Computed values

Task: estimate the PBEsol, fully quasi-harmonic result for Ti2BC (Cmcm).
Answer: fully quasi-harmonic average linear thermal expansivity at 300 K using the PBEsol functional 5.8 ppm/K

Task: estimate the DFT-PBEsol result for MoMnB2 (Amm2).
Answer: fully quasi-harmonic average linear thermal expansivity at 300 K using the PBEsol functional 5.2 ppm/K and proportion of the expansion from γ > 0 modes offset by γ < 0 modes at 300 K in PBEsol 0.0 %

Task: estimate the PBEsol, fully quasi-harmonic result for LaB₂C₄ (Cmmm, no. 65).
Answer: fully quasi-harmonic average linear thermal expansivity at 300 K using the PBEsol functional 4.1 ppm/K